compound; system; functional; remark; initial-state contribution to the O 1s binding energy shift from the average over O atoms in the defect-free film [eV]; initial-state chemical shift of the O 1s XPS binding energy from the same atom's defect-free value [eV]
low-density non-crystalline InGaZnO4 (mass density 5.53 g/cm³); "O atom (bonded to 4 Zn; to 5 Zn without the defect; 3.47 Å from the defect) at an O vacancy (charge +2; the missing O was bonded to 1 In, 1 Ga and 1 Zn; nearest metals Ga at 1.8 Å, Zn at 1.8 Å, In at 2.2 Å, Zn at 2.8 Å and Zn at 3.3 Å)"; DFT-r2SCAN; "not checked against measurements; a learned potential made the glass; without the cell's charged background, about 0.2 eV higher per unit of positive charge; with the core hole its sign may differ"; 0.06; -0.32